Calculated properties

* a-InGaZnO (In:Ga:Zn = 1:2:1), O atom (of a hydroxyl; neighbours Ga at 1.87 Å (which has 4 O), Zn at 1.98 Å (4 O); H at 0.987 Å; 0.99 Å from the defect) at interstitial H (charge +1; as a hydroxyl; nearest metals Zn at 2.4 Å, Ga at 2.4 Å, In at 2.4 Å, Ga at 2.8 Å and In at 2.8 Å), broadened by 1 eV, energy scale aligned to the experimental peak of ZnO: r2SCAN with a full core hole (remark: such values missed their lab check; a learned potential made the glass) photon energy at which the O K-edge absorption cross section first reaches 0.25 Mb 533.79 eV, centroid energy of the O K-edge absorption spectrum between 528 and 548 eV 539.56 eV, E_peak (O K-edge XAS, peak 1 of 2) 537.7 eV, energy of the 2nd of 2 peaks in the O K-edge XANES 541.6 eV
* gas-phase dissociation Fe(CO)4(SMe2) → Fe(CO)4 + Me2S: PBE0-D3(BJ)//ωB97X-D3(BJ) (remark: not checked against measurements; the double hybrid and the other functionals disagree; a ground state's spin is unsure) dissociation energy at 0 K 1.18 eV
* α-cristobalite SiO2(101) with 4.9 single Si-OH groups per nm², reaction O-MoCl4* + HCOOH → O-MoCl3(O2CH)* + HCl (co-reactant's ligand exchange; following O-H* + MoCl5 → O-MoCl4* + HCl; the grafted Mo is bonded to one O of the surface), cell cross-section 1.63 nm² parallel to the surface: RPBE//r2SCAN+rVV10 (remark: not checked against measurements; includes a rearrangement after desorption) desorption energy of the gaseous product -0.49 eV
* amorphous InGaZnO4, In atom (neighbours O at 2.13, 2.24, 2.27, 2.28 and 2.43 Å; nearest metal Ga at 2.98 Å; 2.12 Å from the defect) with the most spin in its sphere at an O vacancy (charge +1; the missing O was bonded to 1 In, 1 Ga and 1 Zn; nearest metals Ga at 1.8 Å, In at 2.1 Å, Zn at 2.7 Å, Zn at 3.0 Å and Ga at 3.4 Å): LAK on r2SCAN geometries (remark: not checked against measurements; a learned potential made the glass; the isotropic part lacks core polarization; this form is never the stable one in HSE06) A_iso(¹¹⁵In) 2422 MHz, ¹¹⁵In A-tensor principal value (smallest by absolute value) 2349 MHz, principal value of A(¹¹⁵In) with the second-largest magnitude 2354 MHz, A_max(¹¹⁵In) (hyperfine principal value of largest magnitude) 2562 MHz
* amorphous In-Ga-O with In:Ga = 1:5, Ga atom (bonded to 5 O at 1.90 to 1.98 Å), sample 1, generated by quenching, no defect introduced: r2SCAN meta-GGA (remark: such values missed their lab check; a learned potential made the glass) ⁷¹Ga QCC (C_Q) 13.6 MHz, EFG tensor asymmetry 0.12
* CH3CC adsorbed on Si/Ti-terminated Ti5Si3(0001): rev-vdW-DF2 (remark: the program warned about an electronic state) smallest bond length between C of the adsorbate and Ti of the surface 1.97 Å, smallest bond length between C of the adsorbate and Si of the surface 1.98 Å, length of the longest C-C bond within the adsorbed species 1.52 Å, internal C-H bond length of the adsorbate 1.10 Å
* ordered Hf0.5Zr0.5O2 in Pc, monoclinic, aluminum incorporated on the zirconium sublattice adjacent to carbon incorporated on the oxygen sublattice, chemically ordered alloy, most stable configuration at every charge state: HSE06 hybrid DFT (remark: the supercell may bias an open shell's anisotropy; not checked against measurements) formation energy sensitivity to equibiaxial tensile strain in the (001) plane for the defect with charge 0, ∂E_form/∂ε 5 meV/%, formation energy change per unit tensile strain under [100] uniaxial stress, defect charge 0 30 meV/%
* the gas-phase dissociative electron attachment e⁻ + Mo(CO)3(PMe3) → Mo(CO)3⁻ + PMe3: PBE0-D3(BJ)//ωB97X-D3(BJ) (remark: not checked against measurements) thermochemical reaction threshold ΔE(0 K) 0.58 eV
* clean W(110) surface, N atom (bonded to 2 H and C, and to W of the surface) of intact adsorbed aniline, at a coverage of 0.88/nm²: r2SCAN on r2SCAN+rVV10 geometries Q_Bader of N (ground state) -1.28 e, Bader atomic charge q(N) in the core-hole final state, hole charge counted -1.30 e, gain in QTAIM electron population of the adsorbate due to the core hole (exaggerates the charge transfer) 0.65
* diamond (C), substitutional gallium: HSE06 hybrid DFT (remark: the host's gap may be too narrow; not checked against measurements) trap level Et − Ev (0/−1) 1.02 eV, trap depth Ec − Et (0/−1) 4.28 eV
* a bilayer of MoSSe (S-Mo-Se from the bottom) on MoSSe (Se-Mo-S from the bottom) in AbA BcB stacking, sites lettered from the bottom, anions in capitals, in an applied vertical field D/ε0, positive upward, atoms held fixed, steps are vacuum above minus below, without the applied field's own drop: DFT-LDA (remark: not checked against measurements) dipole potential step at E_ext = 2 V/nm 2065.7 mV
* O-vacancy defect near the interface between GeO2 and Ge(001), 0.6 Å into the amorphous GeO2 from interface 1, total charge 0, reaction: Ge-Ge + H2 → Ge-H + H-Ge: r2SCAN meta-GGA (remark: one path at one site in one model; the bonds that change differ from those named; may include a change elsewhere in the stack; only H's modes are counted; not checked against measurements) ΔZPE of the forward barrier for H -0.032 eV, ZPE correction to the forward barrier (D) -0.022 eV, zero-point energy correction to the reverse barrier for hydrogen -0.079 eV, zero-point energy correction to the reverse barrier for deuterium -0.056 eV, ZPE correction to the reaction energy (H) 0.047 eV, zero-point vibrational energy (ZPVE) correction to the energy of reaction, deuterium case 0.033 eV
* polar orthorhombic ZrO2 (space group Pca2_1) with 3.12% of the cations replaced by Nb and 1.56% of the anions replaced by N, zero external stress, single Zr31NbO63N SQS cell, concerted ferroelectric switching by O migration across the cation layers via Pbcm: DFT-LDA (remark: the same calculation in r2SCAN+rVV10 missed its lab check; real films switch at far lower fields) intrinsic coercive field from the maximum slope of the switching path, forward 15.1 MV/cm, backward-switching intrinsic Ec, from the steepest gradient of the energy–polarization path 15.2 MV/cm
* sinoite (Si2ON2), silver at an interstitial site, atoms exchanged with reservoirs of the pure elements: rev-vdW-DF2 with HSE06 band edges (remark: a lower state may be missing; not checked against measurements) defect formation energy E^f for a mid-gap Fermi level 2.51 eV, most stable charge state with the Fermi level at midgap 1 e
* Cu native-oxide surrogate, Cu2O(100) with 5.6 bridging OH per square nanometer, reaction O-H* + Ta(NMe2)5 → O-Ta(NMe2)4* + HNMe2 (Ta(NMe2)5 = pentakis(dimethylamido)tantalum), cell footprint 1.43 nm²: r2SCAN+rVV10 (remark: this method missed its lab check on barriers) barrier height measured from the adsorbed state 0.26 eV, energy of the transition state with respect to the separated reactants -0.97 eV
* Ni(CH2CHCH2)2 + BH3 → NiH(CH2CHCH2) + BH2CH2CHCH2 (gas-phase ligand exchange): collision-limit rate theory on PW6B95-D3(BJ)//ωB97X-D3(BJ) (remark: not checked against measurements; no saddle was found, and the real rate may be far lower) log10 of an upper limit on the rate constant (cm³ molecule⁻¹ s⁻¹) at 100 °C in the high-pressure limit -23.0, log10 of an upper limit on the rate constant (cm³ molecule⁻¹ s⁻¹) at 200 °C in the high-pressure limit -19.5, log10 of an upper limit on the rate constant (cm³ molecule⁻¹ s⁻¹) at 300 °C in the high-pressure limit -17.2, log10 of an upper limit on the rate constant (cm³ molecule⁻¹ s⁻¹) at 400 °C in the high-pressure limit -15.6